Calculations on the HMn3Sn(111) surface [Pm-3m] with DFT (r2SCAN) yield a surface energy of 1.01 J/m2. Calculations on the Al5FeNi(010) surface [Cmcm] (nonmagnetic calculation) with DFT (r2SCAN) yield a surface energy of 1.69 J/m2. Calculations on Al2CoMn [P4/mmm] with DFT (r2SCAN) yield a volume of 12.4 Å³/atom. With DFT (r2SCAN), we obtain for polar orthorhombic HfO2 [Pca2_1] a lattice thermal conductivity along a at 300 K by the Boltzmann equation in r2SCAN of 10.26 W/(m K), a lattice thermal conductivity along b at 300 K by the Boltzmann equation in r2SCAN of 10.44 W/(m K), a lattice thermal conductivity along c at 300 K by the Boltzmann equation in r2SCAN of 12.35 W/(m K), a free path beyond which half of the heat is carried at 300 K by the Boltzmann equation in r2SCAN of 44.6 nm, a mean lattice thermal conductivity with one isotope of each element at 300 K by the Boltzmann equation in r2SCAN of 11.06 W/(m K) and a share of the heat-carrying phonons' scattering that is by four-phonon collisions at 300 K by the Boltzmann equation in r2SCAN of 2.8 %. Measurements on HfO2 (monoclinic, P21/c) find a thermal conductivity of 1.67 W/(m K) (311 K). Measurements on HfO2 (phase not stated) find a thermal conductivity of 1.7 W/(m K). With perturbation theory (r²SCAN), we obtain for Cu2Se3Si [Cc] an electronic permittivity, as AMSET was given it of 10.3. Calculations on K2Hg3Ge2Se8 [Aea2] with DFT (r2SCAN) yield a shear modulus of 9 GPa and a Young's modulus of 23 GPa. Calculations on ReTa2 [P-3m1] with DFT (r2SCAN) yield a shear modulus of 108 GPa and a Young's modulus of 284 GPa. Calculations on Cr5Mo11 [Pm] with DFT (r2SCAN) yield a volume of 14.8 Å³/atom. Calculations on orthorhombic LaO3Sc [Pnma] with DFT (r2SCAN) yield a lattice thermal conductivity along a at 300 K by the Boltzmann equation in r2SCAN of 4.71 W/(m K), a lattice thermal conductivity along b at 300 K by the Boltzmann equation in r2SCAN of 5.17 W/(m K), a lattice thermal conductivity along c at 300 K by the Boltzmann equation in r2SCAN of 5.51 W/(m K), a free path beyond which half of the heat is carried at 300 K by the Boltzmann equation in r2SCAN of 70.5 nm, a mean lattice thermal conductivity with one isotope of each element at 300 K by the Boltzmann equation in r2SCAN of 5.14 W/(m K) and a share of the heat-carrying phonons' scattering that is by four-phonon collisions at 300 K by the Boltzmann equation in r2SCAN of 7.6 %. Calculations on NaO [Pm-3m] with DFT (r2SCAN) yield a magnetic moment of 0.50 μB/atom. Calculations on the zinc-blende CaS(211) surface with DFT (r2SCAN) yield a surface energy of 0.70 J/m2. With hybrid DFT (HSE06), we obtain for tetragonal spinel Cr2CuO4 (remark: without scattering by spins) a lattice thermal conductivity along a at 300 K by the Boltzmann equation in HSE06 of 7.66 W/(m K), a lattice thermal conductivity along b at 300 K by the Boltzmann equation in HSE06 of 7.66 W/(m K), a lattice thermal conductivity along c at 300 K by the Boltzmann equation in HSE06 of 6.05 W/(m K), a mean lattice thermal conductivity with one isotope of each element at 300 K by the Boltzmann equation in HSE06 of 7.16 W/(m K) and a lattice thermal conductivity in its best direction at 300 K by the Boltzmann equation in HSE06 of 7.66 W/(m K). With Boltzmann equation in r²SCAN+rVV10, we obtain for ordered Bi2Se1.5S1.5 [Pmc2_1] a share of the lattice thermal conductivity that is tunnelling between modes at 300 K by the Boltzmann equation in r2SCAN of 18.35 %, a mean width of the phonons, as a share of their frequency, at 300 K by the Boltzmann equation in r2SCAN of 4.02 % and a mean lattice thermal conductivity at 300 K by the Boltzmann equation in r2SCAN of 0.99 W/(m K). Calculations on In4O9Sc2 [P-3c1] with DFT (r2SCAN) yield an electronic permittivity of 4.33, a lowest optical vibration at Γ of 76 cm⁻¹, a highest vibration at Γ, with the longitudinal shift of 650 cm⁻¹, a lowest polar vibration of 221 cm⁻¹ and a static birefringence of 0.318. With r²SCAN+rVV10, we obtain for Al12CaO19 [P6_3/mmc] a magnetic moment of 0.00 μB/atom. Calculations on the Pt3Se4(001) surface [C2/m] with r²SCAN+D4 yield a work function of 5.27 eV.